First-principles data

Compound & Case & Functional & Remark & Result \\
\hline
a-SiO2 with 4.1 Si-CH3 groups/nm² & etch step (*O)3Si(CH3) + HF(g) + HF(g) → (*O)3SiF + CH4(g) + HF(g) (HF replacing CH3, with a second HF as the proton's relay), surface Si with pre-reaction bonds to O of 1.61, 1.64 and 1.66 Å and to C of 1.84 Å, of which the 1.84 Å one breaks, lateral cell area 1.45 nm² & r2SCAN+rVV10 & one patch of a glass that a learned potential made; one site of one small amorphous model & zero-point energy correction to the barrier relative to the adsorbed reactant -0.07 eV; zero-point vibrational energy (ZPVE) contribution to the transition state energy relative to isolated reactants 0.07 eV; ZPE correction to the coadsorption energy of both molecules before reaction 0.14 eV \\
a-InGaZnO (In:Ga:Zn = 2:3:1) with one O atom replaced by Cl & O site coordinated by one Ga (1.86 Å), one Zn (2.05 Å) and two In (2.10, 2.30 Å) in the pristine host, Fermi level at CBM, relative to ½Cl2 and ½O2 & HISS & a learned potential made the glass; not checked against measurements; one site in one model; the ion has left its site, so it's more like an interstitial near a neutral vacancy & defect formation energy E^f[X^q] for q = -1 3.43 eV \\
polar orthorhombic (Pca21) HfO2 with Sr on 3.12% of the cation sites and compensating vacancies on 1.56% of the O sites & clamped to the polar phase's (001) plane at -3% biaxial strain, in its own lowest orientation, one quasi-random Hf31SrO63 cell & r2SCAN+rVV10 & - & average AIM (Bader) charge of Sr 1.58 e; average AIM (Bader) charge of Hf 2.72 e; average AIM (Bader) charge of O -1.36 e \\
zircon-type HfSiO4 & hydrogen–hydrogen complex (H_i–H_i), charge -1, spin 1/2, about C2 symmetry, nucleus: Si with 2 H at 1.58 Å and 4 O at 1.70 to 1.74 Å, 1.58 Å from the atom with the most spin & r2SCAN on HSE06 geometries & this charge is never the stable one & Voronoi atomic spin population ρ 0.054 electrons \\